Simulation summary

Crystal  Symmetry  Case  Theory  Force from third-order IFCs as % of that from second-order IFCs at classical thermal displacements  Percent of heat-carrying phonon scattering due to four-phonon processes  Percentage contribution of tunneling to thermal conductivity
monoclinic Nd1 O6 Sb1 Sr2  P2₁/c  evaluated at temperature T = 600 K  r²SCAN  21  20  36
triclinic Cl1 Mn1 O6 Se2 Sm1  P1̄  evaluated at temperature T = 300 K  r2SCAN+U  16  9  24
rhombohedral Cr1 Hf3 Se8  R3̄m  evaluated at temperature T = 600 K  r2SCAN+rVV10  26  12  5
orthorhombic Mg1 Mn2 O8 V2  Amm2  evaluated at temperature T = 600 K  r2SCAN+U  22  18  33